Simulation summary

Within r2SCAN + SOC, holes in Ba2PO3N [Pnma] is found to have a maximum PF/τ at 300 K of 15 ×10¹⁰ W/(m K² s), a maximum PF/τ at 600 K of 31 ×10¹⁰ W/(m K² s) and a maximum PF/τ at 900 K of 41 ×10¹⁰ W/(m K² s).